Calculated properties

amorphous Al$_2$O$_3$ with 7.2 OH/nm², (3-aminopropyl)triethoxysilane adsorbed, 1.11 nm² surface unit cell by r2SCAN+rVV10 (remark: crowded by its periodic images; one patch of a glass that a learned potential made; the slab has a lower form) => shortest distance from the molecule's N to the surface's Al 2.04 Å, shortest distance from the molecule's O to the surface's H 1.94 Å, net Bader charge of the adsorbed molecule 0.02 e